r²SCAN gives a Ga atom (bonded to 5 O; 3.83 Å from the defect) at interstitial H (charge +1; as a hydroxyl; nearest metals Ga at 2.2 Å, Ga at 2.4 Å, Zn at 2.5 Å, In at 3.0 Å and In at 3.0 Å) in amorphous In-Ga-Zn oxide (In:Ga:Zn = 3:2:1) (remark: not checked against measurements; a learned potential made the glass; without the cell's charged background, about 0.2 eV higher per unit of positive charge; with the core hole its sign may differ) an initial-state chemical shift of the Ga 1s binding energy from its mean in the defect-free film of 0.10 eV and a ΔE<sub>B</sub>(Ga 1s, initial state) with respect to the same site in the defect-free cell of 0.07 eV.

r²SCAN predicts that a Ga atom (with a share of the trapped electrons; neighbours O at 1.86, 1.86 and 1.95 Å; nearest metal In at 2.59 Å; 3.9 Å from the defect) at interstitial H (charge -1; as a hydroxyl; nearest metals Ga at 2.5 Å, Zn at 2.5 Å, Ga at 2.5 Å, Ga at 2.5 Å and Ga at 2.7 Å) in amorphous In-Ga-Zn oxide (In:Ga:Zn = 1:4:1) (remark: not checked against measurements; a learned potential made the glass; metals trap two of the electrons, and in HSE06 such forms are almost never as stable as charge +1; includes a lasting rearrangement of the glass; without the cell's charged background, about 0.2 eV higher per unit of positive charge; with the core hole its sign may differ) has an initial-state chemical shift of the Ga 1s binding energy from its mean in the defect-free film of 0.25 eV and a ΔE<sub>B</sub>(Ga 1s, initial state) with respect to the same site in the defect-free cell of 0.45 eV.

r²SCAN predicts that a Ga atom (bonded to 4 O; 3.16 Å from the defect) at interstitial H (charge -1; as a hydroxyl; nearest metals In at 2.5 Å, Ga at 2.6 Å, Ga at 2.6 Å, In at 3.0 Å and Ga at 3.2 Å) in indium gallium oxide (amorphous, 1 In per 5 Ga) (remark: not checked against measurements; a learned potential made the glass; metals trap two of the electrons, and in HSE06 such forms are almost never as stable as charge +1; without the cell's charged background, about 0.2 eV higher per unit of positive charge; with the core hole its sign may differ) has an initial-state chemical shift of the Ga 1s binding energy from its mean in the defect-free film of 0.36 eV and a ΔE<sub>B</sub>(Ga 1s, initial state) with respect to the same site in the defect-free cell of -0.11 eV.

r²SCAN predicts that a Ga atom (neighbours O at 1.87, 1.88, 1.90 and 1.92 Å; nearest metal Ga at 2.94 Å; 2.16 Å from the defect) at an O vacancy (charge +2; the missing O was bonded to 3 Ga; nearest metals Ga at 1.9 Å, Ga at 2.2 Å, Ga at 2.3 Å, Ga at 3.0 Å and Ga at 3.5 Å) in amorphous Ga-Zn oxide (Ga:Zn = 5:1) (remark: not checked against measurements; a learned potential made the glass; without the cell's charged background, about 0.2 eV higher per unit of positive charge; with the core hole its sign may differ) has an initial-state chemical shift of the Ga 1s binding energy from its mean in the defect-free film of 0.58 eV and a ΔE<sub>B</sub>(Ga 1s, initial state) with respect to the same site in the defect-free cell of 0.56 eV.

r²SCAN gives a Ga atom (bonded to 5 O; to 4 O without the defect; 3.22 Å from the defect) at an O vacancy (charge +2; the missing O was bonded to 1 In, 2 Ga and 1 Zn; nearest metals In at 1.9 Å, Ga at 2.2 Å, Zn at 2.2 Å, Ga at 2.3 Å and Zn at 2.9 Å) in amorphous InGaZnO_x (In/Ga/Zn molar ratio 2/1/1) (remark: not checked against measurements; a learned potential made the glass; without the cell's charged background, about 0.2 eV higher per unit of positive charge; with the core hole its sign may differ) an initial-state chemical shift of the Ga 1s binding energy from its mean in the defect-free film of 0.32 eV and a ΔE<sub>B</sub>(Ga 1s, initial state) with respect to the same site in the defect-free cell of 0.09 eV.

r²SCAN gives a Ga atom (neighbours O at 1.79, 1.85, 1.86 and 1.99 Å; nearest metal Ga at 2.84 Å; 2.8 Å from the defect) at an O vacancy (charge +2; the missing O was bonded to 3 Ga; nearest metals Ga at 1.8 Å, Ga at 2.1 Å, Ga at 2.8 Å, In at 3.1 Å and Ga at 3.5 Å) in indium gallium oxide (amorphous, 1 In per 2 Ga) (remark: not checked against measurements; a learned potential made the glass; without the cell's charged background, about 0.2 eV higher per unit of positive charge; with the core hole its sign may differ) an initial-state chemical shift of the Ga 1s binding energy from its mean in the defect-free film of 0.06 eV and a ΔE<sub>B</sub>(Ga 1s, initial state) with respect to the same site in the defect-free cell of 0.34 eV.

r²SCAN gives a Ga atom (bonded to 4 O; 2.99 Å from the defect) at interstitial H (charge -1; as H on metal; nearest metals Ga at 1.5 Å, Ga at 2.2 Å, Ga at 2.7 Å, Ga at 2.8 Å and Ga at 2.9 Å) in amorphous Ga<sub>2</sub>O<sub>3</sub> (a-Ga<sub>2</sub>O<sub>3</sub>) (remark: not checked against measurements; a learned potential made the glass; usually not the lowest form at this charge; without the cell's charged background, about 0.2 eV higher per unit of positive charge; with the core hole its sign may differ) an initial-state chemical shift of the Ga 1s binding energy from its mean in the defect-free film of -0.07 eV and a ΔE<sub>B</sub>(Ga 1s, initial state) with respect to the same site in the defect-free cell of 0.04 eV.

r²SCAN gives a Ga atom (bonded to 4 O; 2.88 Å from the defect) at interstitial H (charge -1; as a hydroxyl; nearest metals In at 2.4 Å, In at 2.6 Å, Zn at 2.6 Å, Zn at 2.8 Å and Ga at 2.9 Å) in a-InGaZnO<sub>4</sub> (cooling rate 270 K/ps) (remark: not checked against measurements; a learned potential made the glass; it may ionize in a larger cell; metals trap two of the electrons, and in HSE06 such forms are almost never as stable as charge +1; includes a lasting rearrangement of the glass; without the cell's charged background, about 0.2 eV higher per unit of positive charge; with the core hole its sign may differ) an initial-state chemical shift of the Ga 1s binding energy from its mean in the defect-free film of -0.08 eV and a ΔE<sub>B</sub>(Ga 1s, initial state) with respect to the same site in the defect-free cell of 0.10 eV.

r²SCAN gives a Ga atom (bonded to 4 O; 3.53 Å from the defect) at an O vacancy (charge 0; the missing O was bonded to 2 In and 1 Ga; nearest metals In at 1.4 Å, Ga at 1.8 Å, In at 2.9 Å, In at 3.3 Å and Zn at 3.5 Å) in amorphous InGaZnO_x (In/Ga/Zn molar ratio 3/1/1) (remark: not checked against measurements; a learned potential made the glass; includes a lasting rearrangement of the glass; with the core hole its sign may differ) an initial-state chemical shift of the Ga 1s binding energy from its mean in the defect-free film of 0.05 eV and a ΔE<sub>B</sub>(Ga 1s, initial state) with respect to the same site in the defect-free cell of 0.08 eV.

r²SCAN predicts that a Ga atom (bonded to 4 O; 2.52 Å from the defect) at interstitial H (charge -1; as a hydroxyl; nearest metals Zn at 2.5 Å, Ga at 2.5 Å, Ga at 2.6 Å, Zn at 2.9 Å and Ga at 3.1 Å) in amorphous InGaZnO_x (In/Ga/Zn molar ratio 1/2/1) (remark: not checked against measurements; a learned potential made the glass; it may ionize in a larger cell; metals trap two of the electrons, and in HSE06 such forms are almost never as stable as charge +1; includes a lasting rearrangement of the glass; without the cell's charged background, about 0.2 eV higher per unit of positive charge; with the core hole its sign may differ) has an initial-state chemical shift of the Ga 1s binding energy from its mean in the defect-free film of -0.55 eV and a ΔE<sub>B</sub>(Ga 1s, initial state) with respect to the same site in the defect-free cell of -0.33 eV.

r²SCAN gives a Ga atom (bonded to 5 O; 2.24 Å from the defect) at interstitial H (charge +1; as a hydroxyl; nearest metals Ga at 2.2 Å, In at 2.6 Å, In at 2.6 Å, In at 2.7 Å and In at 2.7 Å) in amorphous In-Ga oxide (In:Ga = 3:1) (remark: not checked against measurements; a learned potential made the glass; without the cell's charged background, about 0.2 eV higher per unit of positive charge; with the core hole its sign may differ) an initial-state chemical shift of the Ga 1s binding energy from its mean in the defect-free film of -0.02 eV and a ΔE<sub>B</sub>(Ga 1s, initial state) with respect to the same site in the defect-free cell of 0.29 eV.

r²SCAN gives a Ga atom (bonded to 4 O; 2.55 Å from the defect) at interstitial H (charge -1; as H on metal; nearest metals Zn at 1.6 Å, Zn at 1.8 Å, Ga at 2.5 Å, Zn at 3.1 Å and In at 3.2 Å) in amorphous InGaZnO_x (In/Ga/Zn molar ratio 1/3/6) (remark: not checked against measurements; a learned potential made the glass; usually not the lowest form at this charge; without the cell's charged background, about 0.2 eV higher per unit of positive charge; with the core hole its sign may differ) an initial-state chemical shift of the Ga 1s binding energy from its mean in the defect-free film of 0.46 eV and a ΔE<sub>B</sub>(Ga 1s, initial state) with respect to the same site in the defect-free cell of 0.11 eV.

r²SCAN gives a Ga atom (bonded to 5 O; 3.59 Å from the defect) at an O vacancy (charge +2; the missing O was bonded to 1 In and 2 Ga; nearest metals Ga at 2.3 Å, Ga at 2.4 Å, In at 2.6 Å, Zn at 2.8 Å and Ga at 3.1 Å) in amorphous In-Ga-Zn oxide (In:Ga:Zn = 2:3:1) (remark: not checked against measurements; a learned potential made the glass; includes a lasting rearrangement of the glass; without the cell's charged background, about 0.2 eV higher per unit of positive charge; with the core hole its sign may differ) an initial-state chemical shift of the Ga 1s binding energy from its mean in the defect-free film of -0.32 eV and a ΔE<sub>B</sub>(Ga 1s, initial state) with respect to the same site in the defect-free cell of -0.12 eV.

r²SCAN gives a Ga atom (bonded to 4 O; 3.75 Å from the defect) at an O vacancy holding one H (charge -1; as H on metal; the missing O was bonded to 2 Ga and 1 Zn; nearest metals Ga at 1.6 Å, Zn at 1.7 Å, Ga at 1.9 Å, Ga at 2.9 Å and Zn at 3.4 Å) in amorphous InGaZnO_x (In/Ga/Zn molar ratio 1/3/2) (remark: not checked against measurements; a learned potential made the glass; it may ionize in a larger cell; metals trap two of the electrons, and in HSE06 such forms are almost never as stable as charge +1; without the cell's charged background, about 0.2 eV higher per unit of positive charge; with the core hole its sign may differ) an initial-state chemical shift of the Ga 1s binding energy from its mean in the defect-free film of 0.09 eV and a ΔE<sub>B</sub>(Ga 1s, initial state) with respect to the same site in the defect-free cell of -0.01 eV.

r²SCAN gives a Ga atom (with a share of the trapped electrons; neighbours O at 1.88 and 2.14 Å; H at 1.61 Å; nearest metal Zn at 2.46 Å; 1.19 Å from the defect) at an O vacancy with one H 2.2 Å away (charge -1; as H on metal; the missing O was bonded to 2 Ga and 1 Zn; the metals nearest to the vacant site are Ga at 1.2 Å, Zn at 1.9 Å, Ga at 2.4 Å, Ga at 2.7 Å and Zn at 3.1 Å) in gallium zinc oxide (amorphous, 2 Ga per 1 Zn) (remark: not checked against measurements; a learned potential made the glass; metals trap two of the electrons; without the cell's charged background, about 0.2 eV higher per unit of positive charge; with the core hole its sign may differ) an initial-state chemical shift of the Ga 1s binding energy from its mean in the defect-free film of 0.01 eV and a ΔE<sub>B</sub>(Ga 1s, initial state) with respect to the same site in the defect-free cell of -0.33 eV.